Computed values

transition-state theory on optB88-vdW//r2SCAN+rVV10 gives the reaction Hf(NMe2)4 → C8H23HfN4* + H* (by C-H scission; Hf(NMe2)4 = tetrakis(dimethylamido)hafnium) at a full inhibitor layer of butanethiol (bound by BuSH → C4H9* + S* + ½ H2; 2.7 per nm²), less one molecule per cell, on bare W(110) slab (1.48 nm² periodic slab, gas held at 10 Pa) (remark: not checked against measurements; an unconfirmed saddle; assumes that the H is carried off; with estimated vibrations) a log10 of the net rate per site in s⁻¹, ignoring competing reactions (150 °C) of 3.1, a log10 of the net rate per site in s⁻¹, ignoring competing reactions (250 °C) of 1.2 and a log10 of the net rate per site in s⁻¹, ignoring competing reactions (350 °C) of 0.0. transition-state theory on ωB97M-V//r2SCAN+rVV10 predicts that the reaction OH* + HCOOH → O2CH* + H2O on amorphous HfO$_{2}$ with 6.7 OH per 100 Å² of surface (1.19 nm² periodic slab, gas held at 10 Pa) (remark: r2SCAN+rVV10 missed its lab check on sticking probabilities; an upper limit; no saddle was found; one patch of a glass that a learned potential made) has a log10 of the net rate per site in s⁻¹, ignoring competing reactions (150 °C) of 4.6, a log10 of the net rate per site in s⁻¹, ignoring competing reactions (250 °C) of 4.5, a log10 of the net rate per site in s⁻¹, ignoring competing reactions (350 °C) of 4.5 and a log10 of the net rate per site in s⁻¹, ignoring competing reactions (450 °C) of 4.5.